gallium aluminum arsenide Ga$_2$AlAs$_3$ (No. 156), -2.25% biaxial strain in the (0001) plane, other dimensions held / rSCAN / m$_e$*: 0.28 m0
Y6AlN7 (C2/m) / DFT-PBE (remark: doubtful) / m$_e$*: 0.22 m0
Hf1 O6 Pb1 Sn1 Sr1 (No. 47), at 6 GPa / DFT-PBE (remark: doubtful) / m$_e$*: 0.51 m0
tantalum oxide Ta$_2$O$_5$ (No. 65) / PBE+rVV10L (remark: doubtful) / m$_e$*: 0.41 m0
InB2N2P (Amm2) / r²SCAN+rVV10 (remark: doubtful) / m$_e$*: 0.44 m0
F1 K2 O3 P1 (No. 62), -1.2% uniaxial strain along [100] / DFT (r2SCAN) / m$_e$*: 0.53 m0
indium aluminum antimonide InAl$_4$Sb$_5$ (No. 160) / DFT-PBEsol (remark: doubtful) / m$_e$*: 0.16 m0
rock-salt RbBr (Fm-3m), -3% uniaxial strain along [001] / r²SCAN+D3(BJ) / m$_e$*: 0.38 m0